Calculated properties

Within r²SCAN, intermetallic YGa₆ (No. 125) is found to have a DOS at EF of 0.14 per eV per atom.
strontium platinum aluminum silicide (Sr₂Pt₄Al₃Si) (No. 115) was studied in r²SCAN, where its formation energy per atom equals -1.03 eV/atom.
Within r2SCAN+U, NpNbO4 (C2/c) is found to have a formation energy per atom of -3.34 eV/atom.
rubidium lead chromium chloride (RbPbCrCl₆) (No. 149) was studied in r2SCAN+U+rVV10 shifted to the HSE06 gap, where its long-wavelength index of refraction equals 1.80, its ε∞ equals 3.24, its real part of the complex refractive index at 589 nm equals 1.85, its long-wavelength refractive-index anisotropy equals 0.066, its 589 nm birefringence equals 0.076 and its Abbe number equals 23.